DFT results

C17H16N4O2 (P-1) | r²SCAN+rVV10 | me*: 2.20 m₀
GaMg₃As₃ (Pnma) | r2SCAN | me*: 0.30 m₀
VTaSe₃ (C2/m) | r²SCAN+rVV10 | me*: 1.20 m₀
Zr₂Mg₂BaO₇ (I4/mmm) | r2SCAN | me*: 0.59 m₀
CrMgCl₄ (C2/c) | r²SCAN+U+rVV10 | me*: 8.30 m₀
Bi₄Mg₅Sr (P3̄m1) | r²SCAN+rVV10 | me*: 0.31 m₀
C18H10F6 (P-1) | r²SCAN+rVV10 | me*: 0.66 m₀
HfCs₂Te₃O₁₂ (R3̄m) | r2SCAN | me*: 0.43 m₀
CaFe₃Si₂O₉H (Pnma) | r²SCAN+U | me*: 11.00 m₀
C4H6F4O2 (P21/c) | r²SCAN+rVV10 | me*: 1.00 m₀
NaGeVSe₃ (P2₁/m) | r²SCAN+rVV10 | me*: 5.10 m₀
AgY₃SiS₇ (P6₃) | r2SCAN | me*: 1.00 m₀
C₉H₁₁BO₄ (P1̄) | r²SCAN+rVV10 | me*: 4.80 m₀
PuClF₂ (Cmcm) | r2SCAN | me*: 16.00 m₀
BeNa₂O₂ (P2₁/c) | r2SCAN | me*: 0.51 m₀
C6H2N10O10 (P21/c) | r²SCAN+rVV10 | me*: 13.00 m₀